Simulation summary

According to r2SCAN meta-GGA, B₂MgO₆Pb₂ in C2/m, no. 12 has a formation enthalpy of -2.22 eV/atom.
At the HSE06 hybrid DFT level, CuSi2Sb3 in Cc shows a calculated lowest direct bandgap of 0.47 eV and a calculated SOC-corrected band gap of 0.00 eV.
According to r2SCAN+U, at the ground state's structure, LiGdO2 in Pnma has an estimated depth of the Ce³⁺ 5d level below the conduction band edge of 0.50 eV.
According to r2SCAN meta-GGA, SiTa₂ in I4/mcm, no. 140 has a mass density of 13.48 g/cm3, an energy above the lowest-energy combination of other phases of -4 meV/atom, a cohesive energy of the solid of 7.47 eV/atom and a Fermi-level density of states of 0.47 per eV per atom. Measurements on it find a density of 13.56 g/cm³ (Al2Cu type).
According to r2SCAN meta-GGA, Ag₂F₄Pd in I4/mmm, no. 139 has a formation enthalpy of -1.25 eV/atom.
According to r2SCAN+U, a (120) slab of Ni₉O₁₀Zn in P1̄, no. 2 has a H adsorption energy at an anion site of 1.02 eV.
According to r2SCAN meta-GGA, a (001) slab of Cu₂MgO₄ in I4₁/amd, no. 141 has a VBM depth below vacuum of 5.79 eV.
At the r2SCAN+rVV10 level, NiS₄Ta₂ in P3̄m1, no. 164 shows a sliding energy barrier of 1.81 meV/Å² and an interlayer sliding barrier (at the harder gap if there are two) of 1.81 meV/Å².